Within r²SCAN, a neutral indium vacancy (V_In) in tetragonal InPS4 [I-4, no. 82] (30-atom cell, μi = μi(pure element)) (remark: doubtful: it includes the strain energy of another functional's geometry) is found to have a formation energy of 4.64 eV.